Calculated properties

LaScO$_2$Te in I4mm by DFT-LDA -> lowest zone-centre optic mode frequency (negative when imaginary) 78.40 cm-1
Ti$_3$VAl$_2$C$_2$ in P3m1 by MACE-MPA-0 (machine-learned potential) -> lowest zone-centre optic mode frequency (negative when imaginary) 96.04 cm-1
BaMgTl$_3$ in I$\bar{4}$m2 by DFT (PBEsol) -> lowest zone-centre optic mode frequency (negative when imaginary) 14.49 cm-1
MgAg$_2$GeSe$_4$ in I$\bar{4}$, under uniaxial strain of +1.6% in the [100] direction by DFT (PBEsol) -> lowest zone-centre optic mode frequency (negative when imaginary) 18.03 cm-1
RuNiZn$_2$ in P4/mmm, same cell size and shape as FeNiZn$_2$ by hybrid DFT (HSE06) -> lowest zone-centre optic mode frequency (negative when imaginary) 114.9 cm-1
NbAgCu$_4$ in F$\bar{4}$3m by DFT (r2SCAN) -> lowest zone-centre optic mode frequency (negative when imaginary) 103.8 cm-1
fergusonite LuNbO$_4$, (001) biaxial strain, ε$_∥$ = +2%, ε$_⊥$ = 0 by DFT (PBEsol) -> lowest zone-centre optic mode frequency (negative when imaginary) 100.5 cm-1
V$_2$Pd in P4/nmm by PET-OMat-S (machine-learned potential) -> lowest zone-centre optic mode frequency (negative when imaginary) 82.53 cm-1
D0a NbNi$_3$ by DFT (r2SCAN) -> lowest zone-centre optic mode frequency (negative when imaginary) 142.0 cm-1
Cs2SICl3Br2 in Fmm2 by DFT (r2SCAN) -> lowest zone-centre optic mode frequency (negative when imaginary) 29.02 cm-1, direction-averaged optical dielectric constant 3.959, isotropically averaged refractive index n(λ → ∞) 1.990
InPO$_2$S$_2$ in P1 by SevenNet-0 (machine-learned potential) -> lowest zone-centre optic mode frequency (negative when imaginary) 70.06 cm-1
Pb$_2$SnSiAs$_4$ in I$\bar{4}$ by DFT (PBEsol) (remark: doubtful: it relaxed to a cell whose proportions differ from the given one's by over 8%) -> lowest zone-centre optic mode frequency (negative when imaginary) 17.64 cm-1
stannite CuZn$_2$InS$_4$ in I$\bar{4}$2m, under uniaxial strain of +1.6% in the [110] direction by PET-MAD-S 1.6 (machine-learned potential) -> lowest zone-centre optic mode frequency (negative when imaginary) 78.69 cm-1
Fe$_4$HfSi$_3$ in P4/mmm by optB88-vdW -> lowest zone-centre optic mode frequency (negative when imaginary) 152.6 cm-1
Ta3NbMo2 in P4/mmm by DFT (r2SCAN) -> lowest zone-centre optic mode frequency (negative when imaginary) 52.76 cm-1
In$_2$BiSbS$_6$ in Pmn2$_1$ by hybrid DFT (HSE06) -> lowest zone-centre optic mode frequency (negative when imaginary) 19.48 cm-1
ScTiAu$_4$Al$_2$ in P4/mmm by hybrid DFT (HSE06) -> lowest zone-centre optic mode frequency (negative when imaginary) 11.66 cm-1
AlN in Fm$\bar{3}$m, -2.4% biaxial strain parallel to (001) by DFT (r2SCAN) -> lowest zone-centre optic mode frequency (negative when imaginary) 362.9 cm-1, direction-averaged optical dielectric constant 4.680, isotropically averaged refractive index n(λ → ∞) 2.163, signed birefringence (n$_ε$ − n$_ω$) 0.047 [measured: unstrained AlN (P63mc): electronic permittivity 4.6, refractive index 2.1]
Ta$_2$TiCo$_9$ in P$\bar{3}$m1, -3% biaxial strain parallel to (0001) by DFT (PBEsol) -> lowest zone-centre optic mode frequency (negative when imaginary) 110.8 cm-1
Bi$_4$O$_7$ in P$\bar{1}$, (100) biaxial strain, ε$_∥$ = +3%, ε$_⊥$ = 0 by DFT (r2SCAN) -> lowest zone-centre optic mode frequency (negative when imaginary) 27.11 cm-1, direction-averaged optical dielectric constant 5.939, isotropically averaged refractive index n(λ → ∞) 2.437
MgPb$_5$SSe$_5$ in P2/m, (001) biaxial strain, ε$_∥$ = +4.5%, ε$_⊥$ = 0 by PET-OMat-S (machine-learned potential) -> lowest zone-centre optic mode frequency (negative when imaginary) -65.65 cm-1
CsCl-type FeSi, +2% biaxial strain parallel to (111) by PET-MAD-S 1.6 (machine-learned potential) -> lowest zone-centre optic mode frequency (negative when imaginary) 300.1 cm-1
V$_8$Au in I4/mmm, -1% biaxial strain parallel to (001) by DFT (r2SCAN) -> lowest zone-centre optic mode frequency (negative when imaginary) 122.5 cm-1
Ba$_2$ZnAgN in P4/mmm by hybrid DFT (HSE06) -> lowest zone-centre optic mode frequency (negative when imaginary) 45.25 cm-1